DFT results

According to DFT (r2SCAN), hydrogen interstitial in low-density a-InGaZnO4 with a density of 5.53 g cm⁻³ (168-atom model no. 5) (remark: a learned potential made the glass; the activation energy is too high, to judge by measurements) has a percolation barrier for migration, referenced to the deepest site, charge +1 of 1.44 eV.
At the DD-r²SCAN level, the Si_La-H_i complex in A-type La2O3 (ground-state structure at each charge state q) (remark: not checked against measurements) shows a transition level (2−/0) above E_v of 5.34 eV, a pressure dependence of the (0/-2) level above E_V, d(E_T − E_V)/dP of 26 meV/GPa and a pressure dependence of the (0/-2) level depth below E_C, d(E_C − E_T)/dP of -23 meV/GPa.
At the DFT (r2SCAN) level, GaN (space group No. 186) (hexagonal wurtzite, uniaxial [2-1-10] tension superimposed on a constant hydrostatic tensile preload of 2 GPa, other stresses relaxed, stress and strain zeroed after preloading) (remark: not checked against measurements) shows an ideal tensile strength (ITS, first local maximum in true stress) of 38.3 GPa and an ε_eng at peak tensile stress of 25 %.
According to LAK on r²SCAN geometries, an O atom (bonded to 1 Ga and 3 Zn; 2.99 Å from the defect) at an O vacancy (charge 0; the missing O was bonded to 2 Ga and 1 Zn; nearest metals Ga at 1.4 Å, Ga at 1.6 Å, Zn at 1.7 Å, Zn at 3.3 Å and Zn at 3.4 Å) in amorphous Ga-Zn-O with Ga:Zn = 1:5 (remark: such values missed their lab check; a learned potential made the glass; the sign means little, as η is near 1) has a C_Q(¹⁷O) of -1.74 MHz.
According to PBE0-D3(BJ)//ωB97X-D3(BJ), dissociative ionization of gaseous SnCl3(OH) into SnCl2(OH) + Cl⁺ + 2 e⁻ by electron impact (remark: not checked against measurements) has a thermodynamic threshold energy at 0 K of 16.50 eV.
At the DFT (r2SCAN) level, an In atom (neighbours O at 2.09, 2.12, 2.20 and 2.20 Å; H at 1.73 Å; nearest metal In at 3.07 Å; 1.73 Å from the defect) at interstitial H (charge -1; as H on metal; nearest metals In at 1.7 Å, In at 2.0 Å, In at 3.0 Å, In at 3.1 Å and In at 3.1 Å) in In2O3 with an amorphous structure (remark: not checked against measurements; a learned potential made the glass; usually not the lowest form at this charge; includes a lasting rearrangement of the glass; without the cell's charged background, about 0.2 eV higher per unit of positive charge; with the core hole its sign may differ) shows an initial-state In 1s core-level shift (CLS) from the mean In binding energy in the defect-free film of 0.32 eV and an initial-state contribution to the In 1s binding energy shift, referenced to the same atom with no defect present of 0.02 eV.
According to HSE06 on r²SCAN+rVV10 geometries, cubic rocksalt (B1) AlN with calcium and zirconium substituting 12.5% and 12.5% of the cations, respectively (fully relaxed Al36Ca6Zr6N48 supercell, one special quasi-random structure) (remark: the same calculation in r2SCAN+rVV10 missed its lab check) has an energy relative to the wurtzite-type (B4) structure of 258.6 meV per formula unit.
At the hybrid DFT (HSE06) level, the v_O defect in ZrHfO4 (space group No. 7) (O site, 2 Hf + 1 Zr neighbours at a mean 2.11 Å, net moment 0 μB at charge +2 and 1 μB at charge +1) shows an offset ΔQ of the potential energy curve minima for charge states +2 and +1 of 3.44 amu^½ Å and a ΔR_max between charge states +2 and +1 of 0.20 angstrom.
According to HSE06 on r²SCAN+rVV10 geometries, ZB GaN containing 4.17% lithium and 8.33% zirconium (cation basis) (fully relaxed Ga42Zr4Li2N48 supercell, one special quasi-random structure) (remark: not checked against measurements) has a valence band edge relative to the wurtzite VBM, with levels aligned at the anions of 0.09 eV and a CBM relative to wurtzite CBM (aligned at the anions) of -0.24 eV.
At the PBEsol on rescaled r²SCAN geometries level, the Al-O complex (substitutional Al and off-center substitutional O on two Ir sites) in Ir (space group No. 225) (cell with 108 lattice sites, actual separation 2.89 Å, nominal site separation 2.72 Å, 1 bridging host atom, O 3-fold coordinated to Ir) (remark: the same calculation in r2SCAN missed its lab check on indium's pairs in Cu and Ag; may include binding to the vacancy beside O) shows a binding energy (positive for attraction) of 0.122 eV.
At the ωB97X-D3(BJ) level, an intermediate of the gas-phase protolysis Rh(CH2CHCH2)(CO)2 + HI → RhI(CO)2 + CH3CHCH2 (singlet, whose only reacting bonds are the old Rh-C and the new Rh-I) shows an entropy with respect to the infinitely separated reactants (298 K, 1 bar) of -146.0 J/(mol K), a r_Rh–H (extra reactant–reactant bond) of 1.55 angstrom, a Mayer bond order of the extra rhodium–hydrogen bond connecting the two reactant fragments of 0.84 and a total Hirshfeld charge of the reactant 1 fragment of 0.38 e.
According to r²SCAN+rVV10, lone iron adatom on suspended monolayer graphene with a subnanometre one-ring pore (six C atoms removed) whose 6 edge atoms are each capped by one fluorine atom (remark: this method missed its lab check; a lower state that displaces an atom of the sheet isn't counted) has an E_bind at the most favourable binding site, free-atom reference, positive when bound of 1.00 eV, an E_f at the lowest-energy site (μ_Fe = bulk Fe) of 3.89 eV and an energy at the most stable site relative to an adatom on the pristine sheet of -0.34 eV.
According to r²SCAN+rVV10, the etch step (*Si)2(*SiH)SiF + HF(g) + H2O(g) → (*Si)2SiF2 + *SiH2 + H2O(g) (HF breaking the Si-Si dimer bond, with H2O as the proton's relay; doped with P; P in place of a subsurface Si, two bonds from the site) on Si(100)-(2×1):H with one H per dimer atom (A_cell = 1.18 nm²) (remark: a state is metallic, and so sensitive to the k-mesh; the saddle covers only part of the step) has a ΔE_ZPE, adsorbed reactant to TS of -0.05 eV and a transition-state ZPVE relative to that of the separated reactants of 0.11 eV.
According to PBE0-D3(BJ)/SMD//B3LYP-D4 with no outer waters and a literature proton hydration energy, the aqueous equilibrium [Sn(C2H3N3)(H2O)3]²⁺ ⇌ [Sn(C2H3N3)(OH)(H2O)2]⁺ + H⁺ (ligand, in any protonation state: 1,2,4-triazole) (remark: the same calculation in ωB97M-V/SMD missed its lab check; the method's mean absolute error on like measurements is 4.1 log units) has a pK_a at 25 °C of 1.4.
At the transition-state theory on optB88-vdW//r²SCAN+rVV10 level, HfI4 adsorbed on a full inhibitor layer of (dimethylamino)trimethylsilane (bound by SiMe3(NMe2) + H* → SiC3H9* + C2H7N; 2.5 per nm²) on amorphous HfO2 with 6.7 OH per 100 Å² of surface (in-plane cell area 1.19 nm²) (remark: not checked against measurements; one patch of a glass that a learned potential made; with estimated vibrations) shows an activation energy of non-dissociative desorption at 250 °C (Arrhenius) of 0.93 eV, a lg(k_des/s⁻¹), molecular desorption, T = 150 °C of 7.8, a lg(k_des/s⁻¹), molecular desorption, T = 250 °C of 9.9 and a lg(k_des/s⁻¹), molecular desorption, T = 350 °C of 11.4.
According to r²SCAN-D4//ωB97X-D3(BJ), the gas-phase dissociation ZnH(NHtBu) → Zn(NHtBu) + H (remark: not checked against measurements) has a 0 K bond dissociation energy of 3.40 eV.
According to r²SCAN ΔSCF, the B_N defect in h-BN (at the measured lattice, charge 0, atom: B with 3 N at 1.45 to 1.47 Å, 2.9 Å from the defect) (remark: such values missed their lab check, which had only other elements) has a B 1s BE shift vs. pristine crystal of 0.08 eV, a B 1s initial-state CLS vs. defect-free bulk of 0.15 eV and a final-state term of the B 1s CLS (referenced to the defect-free bulk) of -0.07 eV.
According to ωB97M-V/SMD//B3LYP-D4 with no outer waters, aqueous [TiO(HPO4)(H2O)4] (distorted octahedral, singlet, ligand bound by 1 phosphoryl O, protonated at phosphoryl O; ligand, in any protonation state: phosphate) has a HOMO energy of -10.269 eV, a LUMO eigenvalue (state may have diffuse character) of 0.447 eV, a solvation energy from a continuum solvent model of -329.8 kJ/mol and a total dipole μ_tot of 26.60 D.
At the transition-state theory on r²SCAN+rVV10 level, the etch step (*O)Si(OH)3 + H2O(g) → *OH + Si(OH)4(g) (H2O breaking the last Si-O back bond; once the site has reacted with 2 H2O) on SiO2 (amorphous, OH surface density 4.1/nm²) (initial coordination shell of the reacting Si: 4 O at 1.61, 1.61, 1.63 and 1.65 Å, scissile bond 1.63 Å, supercell area 1.45 nm²) (remark: this method missed its lab check on barriers; one patch of a glass that a learned potential made; one site of one small amorphous model; the surface is metastable, as it has a lower form) shows a log10 reaction rate (s⁻¹ per free site, from gas, 1 Torr, 250 °C) of -5.9, a log10 reaction rate (s⁻¹ per free site, from gas, 1 Torr, 600 °C) of -2.6, a common logarithm of the rate coefficient in s⁻¹ for crossing the barrier from the adsorbed state at 25 °C of -12.8, a common logarithm of the rate coefficient in s⁻¹ for crossing the barrier from the adsorbed state at 250 °C of -2.3 and a common logarithm of the rate coefficient in s⁻¹ for crossing the barrier from the adsorbed state at 600 °C of 3.2.
According to harmonic transition-state theory on RPBE//rev-vdW-DF2, *CH2CHC(O)CHCCHC → *CHCHC(O)CHCCHC + *H over Ru(0001) has a log₁₀ of the forward rate constant k_f (s⁻¹) at 200 °C of 9.4, a log₁₀ of the forward rate constant k_f (s⁻¹) at 300 °C of 10.1, a log₁₀ of the forward rate constant k_f (s⁻¹) at 400 °C of 10.5 and a log10 of the reverse rate constant in s⁻¹ at 300 °C, per site at unit coverages of 7.5.
According to PBE0-D3(BJ)//ωB97X-D3(BJ), the gas-phase dissociation EtCHO → CH3CHCHO + H (parent molecule: propanal) (remark: not checked against measurements) has a 0 K bond dissociation energy of 3.60 eV.
According to HSE06-D3(BJ)//r²SCAN+rVV10 with a CCSD(T) cluster correction, the reaction PH3(g) + Cl* → PH2* + HCl(g) (exchange with a surface group; the two bonds swap partners) at a surface Ge atom on Ge(111) surface covered with adsorbed chlorine (in-plane supercell area 1.25 nm²) (remark: not checked against measurements; a higher saddle may lie on the way; the saddle covers only a later part of the step) has an activation energy with respect to the adsorbed reactant of 1.57 eV, a transition-state energy relative to the separated reactants of 1.43 eV, an E_b,rev referenced to the adsorbed products of 1.55 eV and an E_a,overall incl. desorption (largest energy increase from any state to a later one) of 1.57 eV.
According to HSE06 on r²SCAN geometries, an O atom (bonded to 1 In and 2 Ga; 2.93 Å from the defect) at interstitial H (charge -1; as a hydroxyl; nearest metals Ga at 2.4 Å, Ga at 2.4 Å, Ga at 2.5 Å, In at 2.7 Å and In at 2.9 Å) in non-crystalline In–Ga–Zn oxide with [In]:[Ga]:[Zn] = 1:4:1 (remark: such values missed their lab check; a learned potential made the glass; metals trap two of the electrons, and in HSE06 such forms are almost never as stable as charge +1; includes a lasting rearrangement of the glass) has a C_Q(¹⁷O) of 5.01 MHz.
According to hybrid DFT (HSE06), wurtzite ZnO with Be on 16.7% of the cation sites (stress-free, one quasi-random Zn40Be8O48 cell) (remark: not checked against measurements) has a c-axis longitudinal speed of sound under open-circuit conditions of 6.78 km/s.